First-principles data

Calculations on In₄Au₄Sc₂YLa (C2/m, No. 12) with r2SCAN yield an average distance from the In site to its 3 nearest neighbors of 2.710 Å.

With PBEsol, we obtain for In₂PSb (C2/m, No. 12) an average distance from the In site to its 3 nearest neighbors of 2.727 Å.